Simulation summary

| crystal | symmetry | case | theory | mean electron effective mass [m_e] |
|---|---|---|---|---|
| carbon dioxide | P4_2/mnm | 2 GPa | PBEsol+D3 | 0.87 |